Calculated properties

MnAlSi (manganese aluminum silicide) in I4mm, no. 107, (110) face, 8.5 Å slab by r2SCAN => electron work function 4.23 eV